Calculated properties

Within rev-vdW-DF2//r2SCAN+rVV10, the reaction Ru(C6H6)(chd) → C12H13Ru* + H* (by C-H scission; Ru(C6H6)(chd) = (benzene)(1,3-cyclohexadiene)ruthenium) on OH-terminated a-MoO3 (4.1 OH/nm²) as a model for molybdenum native oxide (in-plane cell area 1.46 nm²) (remark: not checked against measurements; one patch of a glass that a learned potential made) is found to have an adsorbed-product state energy with respect to the isolated reactants of -0.74 eV. the gas-phase dissociation WOCl4(SMe2) → WOCl3(SMe2) + Cl was studied in r2SCAN-D4//ωB97X-D3(BJ) (remark: not checked against measurements), where its ΔE_diss(0 K) equals 2.60 eV. Within r2SCAN+rVV10//ωB97M-V, the gas-phase reaction AlH2(hfac) → Al(hfac) + H2 (hfac: hexafluoroacetylacetonate) (remark: the same calculation in ωB97M-V missed its lab check on main-group barriers) is found to have a single-step activation enthalpy at 298 K of 298.0 kJ/mol. [Ru(NH3)3(H2O)3]3+ in water (octahedrally coordinated, doublet spin state) was studied in B3LYP-D4/C-PCM with no outer waters, where its d(Ru–NH3) equals 2.074 Å, its shortest Ru–OH2 bond length equals 2.080 Å and its longest Ru–water bond distance equals 2.116 Å. The reaction MeSH → SMe* + H* (by S-H scission; MeSH = methanethiol) on clean Ru(0001) surface (1.01 nm² periodic slab, gas held at 10 Pa) was studied in transition-state theory on r2SCAN+rVV10 (remark: this method missed its lab check on sticking probabilities), where its log10 of the site-normalized net reaction rate in s⁻¹ at 150 °C, with competing channels neglected equals 4.6, its log10 of the site-normalized net reaction rate in s⁻¹ at 250 °C, with competing channels neglected equals 4.5, its log10 of the site-normalized net reaction rate in s⁻¹ at 350 °C, with competing channels neglected equals 4.5 and its log10 of the site-normalized net reaction rate in s⁻¹ at 450 °C, with competing channels neglected equals 4.5. 3C-SiC (F-43m) with As on 3.12% of the Si sites (1.5×10²¹ cm⁻³) (periodic array of neutral dopants, at the undoped r2SCAN lattice, no spin-orbit coupling) was studied in LAK on r2SCAN geometries (remark: the same calculation in HSE06 missed its lab check), where its computed change in the gap between the host-like VBM and CBM on doping equals -0.039 eV. outward hopping of atomic H at the Ir(111) facet (H adlayer at 10.3 at./nm² (6 at./cell), only the most weakly held atom starting below the surface, from its energetically preferred site within a depth of 2.15 Å to its preferred surface site) was studied in RPBE on rescaled rev-vdW-DF2 geometries (remark: not checked against measurements; metastable, as a structure with another adatom moved lies lower; a lower route may have been missed; the saddle leads to a state with another adatom moved), where its overall barrier height excluding zero-point energy equals 0.04 eV. EtSH adsorbed on bare Ge(100), with buckled dimers (p(2×2)) (associative (non-dissociative) adsorption at 0.78 nm⁻²) was studied in r2SCAN+rVV10, where its energy cost of deforming the surface to its adsorbed geometry equals 0.10 eV, its distortion energy of the adsorbate, E_dist,ads equals 0.01 eV, its interaction energy of the deformed adsorbate and surface equals -1.30 eV and its dispersion component of the adsorption energy from the nonlocal correlation functional equals -0.28 eV. Within B2GP-PLYP-D3(BJ)//ωB97X-D3(BJ), gaseous SiCl3(O2CH) (name: trichloro(formato)silane) (remark: not checked against measurements) is found to have a vertical IE of 11.54 eV, an adiabatic ionisation energy of 10.70 eV, an adiabatic electron affinity EA_ad of 0.72 eV and a negative-ion vertical detachment energy of 3.10 eV. Within RPBE ΔSCF on r2SCAN+rVV10 geometries, a surface Al atom (bonded to 8 Ru and 6 Al; 2.1 Å below the surface's top heavy atom; one of 8 alike) of RuAl(110) (clean surface) (remark: its lab check passed, but had no case like this; its calibration, in a metal, may not carry over) is found to have a binding energy of the Al 2p3/2 photoemission line (zero at the Fermi level, calibrated using one measured line) of 71.78 eV. Within r²SCAN, a-In2O3:O_i (site optimized at q = 0 to a peroxide unit, with In neighbors 2.17, 2.46 and 2.46 Å from one O and 2.12 and 2.22 Å from the other) (remark: a learned potential made the glass; not checked against measurements, and a related check on crystals missed; one site in one model; includes a lasting rearrangement of the glass) is found to have a (2-/0) CTL above the VBM of 0.72 eV. Within r²SCAN, an O atom (bonded to 2 In and 2 Zn; 2.94 Å from the defect) at interstitial H (charge -1; as H on metal; nearest metals In at 1.7 Å, Zn at 2.4 Å, Zn at 2.4 Å, Zn at 2.5 Å and In at 2.8 Å) in amorphous In-Ga-Zn-O (In:Ga:Zn = 3:1:2) (remark: such values missed their lab check; a learned potential made the glass; usually not the lowest form at this charge) is found to have a NQCC C_Q for ¹⁷O of 1.41 MHz and an electric-field-gradient (EFG) asymmetry η of 0.36. Within r2SCAN+rVV10, the reaction Hf(NMe2)4 → C8H23HfN4* + H* (by C-H scission; Hf(NMe2)4 = tetrakis(dimethylamido)hafnium) at a full inhibitor layer of (dimethylamino)trimethylsilane (bound by SiMe3(NMe2) + H* → SiC3H9* + C2H7N; 2.5 per nm²) on disordered RuO2/Ru(0001) with 3.8 OH nm⁻², a stand-in for ruthenium's native oxide (in-plane cell area 1.57 nm²) (remark: one patch of a glass that a learned potential made) is found to have a reacting H···O separation at the transition state of 1.17 Å, a reacting C···H separation at the transition state of 1.41 Å and a reacting C···Ru separation at the transition state of 3.53 Å. Within LDA on r2SCAN+rVV10 geometries, a short-circuited Pt(001)/PbTiO3(001)/Pt(001) capacitor with a tetragonal P4mm film (17 cation planes thick, ending in TiO2, fcc Pt strained to fit the film, abrupt single-domain model, with Sn in place of all the outermost cations at its top interface) (remark: not checked against measurements; carriers spilled into the film in r2SCAN+rVV10, so barriers and fields reflect a pinned band edge, not the interface; such voltages were far off in lab checks, mostly with the wrong sign) is found to have a built-in potential V_bi (n-type Schottky barrier at the top electrode minus that at the bottom, at D = 0) of 0.68 V. Within vdW-DF2, adsorbed O2 on bare Ni(111) (associative (non-dissociative) adsorption at 1.20 nm⁻²) (remark: the same calculation in r2SCAN+rVV10 missed its lab check; at best metastable, as a reacted form is lower in r2SCAN+rVV10) is found to have an energy of adsorption, negative when adsorption is favorable of -1.57 eV. A Zn atom (bonded to 4 O; 3.63 Å from the defect) at an O vacancy (charge +2; the missing O was bonded to 2 In and 2 Zn; nearest metals In at 1.6 Å, Zn at 2.8 Å, In at 2.8 Å, Zn at 3.2 Å and Zn at 3.2 Å) in amorphous oxide of In and Zn in the atomic ratio 1:3 was studied in r²SCAN (remark: not checked against measurements; a learned potential made the glass; includes a lasting rearrangement of the glass; without the cell's charged background, about 0.2 eV higher per unit of positive charge; with the core hole its sign may differ), where its Zn 1s binding energy shift without final-state effects, relative to the Zn average in the defect-free film equals 0.70 eV and its initial-state Zn 1s core-level shift (CLS) from the same atom's binding energy in the pristine structure equals 0.27 eV.